{"formula": "Pb3Se2Te", "sg": "P-3m1", "case": "(0001)-plane biaxial strain: +0.75%", "xc": "GFN1-xTB (tight binding)", "energy relative to the unstrained cell [meV/atom]": 0.778, "mean in-plane stress, positive in tension [GPa]": 0.618}
{"formula": "HfZr2Ta3N6", "sg": "Pmm2", "case": "(010)-plane biaxial strain: +1%", "xc": "PET-MAD-S 1.6 (machine-learned potential)", "energy relative to the unstrained cell [meV/atom]": 3.925, "mean in-plane stress, positive in tension [GPa]": 5.421}
{"formula": "Li2BaTa2O7", "sg": "I4/mmm", "case": "uniaxial [110] strain of -0.75%", "xc": "PBEsol", "energy relative to the unstrained cell [meV/atom]": 0.554, "uniaxial stress, positive in tension [GPa]": -1.870}
{"formula": "EuGe2-type CaSi2", "case": "(11-20)-plane biaxial strain: -0.75%", "xc": "MACE-MPA-0 (machine-learned potential)", "energy relative to the unstrained cell [meV/atom]": 0.873, "mean in-plane stress, positive in tension [GPa]": -0.890}
{"formula": "Fe2PtPdNi8", "sg": "P2/m", "case": "(001)-plane biaxial strain: +3%", "xc": "EAM (force field)", "energy relative to the unstrained cell [meV/atom]": 18.34, "mean in-plane stress, positive in tension [GPa]": 8.039}
{"formula": "Mg2AsCl", "sg": "R3m", "case": "+3% biaxial strain in the (0001) plane, other dimensions held", "xc": "PBE+D3", "energy relative to the unstrained cell [meV/atom]": 16.37, "mean in-plane stress, positive in tension [GPa]": 2.998}
{"formula": "FeNiB2", "sg": "Pmn21", "case": "-1% biaxial strain in the (001) plane", "xc": "PET-OMAD-S (machine-learned potential)", "energy relative to the unstrained cell [meV/atom]": 2.362, "mean in-plane stress, positive in tension [GPa]": -4.980}
{"formula": "ordered InP0.5As0.5", "sg": "P-4m2", "case": "+2.25% biaxial strain parallel to (001), zero out-of-plane strain", "xc": "GFN1-xTB (tight binding)", "energy relative to the unstrained cell [meV/atom]": 10.49, "mean in-plane stress, positive in tension [GPa]": 2.595}
{"formula": "hexagonal-diamond Ge", "case": "(0001)-plane biaxial strain: +3.6%", "xc": "SevenNet-l3i5 (machine-learned potential)", "energy relative to the unstrained cell [meV/atom]": 17.35, "mean in-plane stress, positive in tension [GPa]": 3.040}
{"formula": "In3AlSb3As", "sg": "Pmmm", "case": "-0.8% uniaxial strain along [100]", "xc": "SevenNet-0 (machine-learned potential)", "energy relative to the unstrained cell [meV/atom]": 0.232, "uniaxial stress, positive in tension [GPa]": -0.347}
{"formula": "ZnTe", "sg": "P6_3mc", "case": "+2% biaxial strain parallel to (0001), zero out-of-plane strain", "xc": "LDA", "energy relative to the unstrained cell [meV/atom]": 8.009, "mean in-plane stress, positive in tension [GPa]": 2.196}
{"formula": "CsPbSnI5", "sg": "Fmmm", "case": "[010] axis strained by +1%, remaining dimensions unchanged", "xc": "PET-OMAD-S (machine-learned potential)", "energy relative to the unstrained cell [meV/atom]": 0.414, "uniaxial stress, positive in tension [GPa]": 0.334}
{"formula": "TaW7", "sg": "C2/m", "case": "(001)-plane biaxial strain: -0.75%", "xc": "GFN1-xTB (tight binding)", "energy relative to the unstrained cell [meV/atom]": 3.751, "mean in-plane stress, positive in tension [GPa]": -5.223}
{"formula": "BPS4", "sg": "I222", "case": "(001)-plane biaxial strain: +2.4%", "xc": "r2SCAN+D3(BJ)", "energy relative to the unstrained cell [meV/atom]": 6.542, "mean in-plane stress, positive in tension [GPa]": 2.096}
{"formula": "Ge3Si11", "sg": "R3m", "case": "[0001] axis strained by +1%, remaining dimensions unchanged", "xc": "PBEsol", "energy relative to the unstrained cell [meV/atom]": 1.085, "uniaxial stress, positive in tension [GPa]": 1.741}
{"formula": "WPt3", "sg": "I4/mmm", "case": "-2.25% biaxial strain parallel to (001), zero out-of-plane strain", "xc": "EAM (force field)", "energy relative to the unstrained cell [meV/atom]": 24.11, "mean in-plane stress, positive in tension [GPa]": -11.56}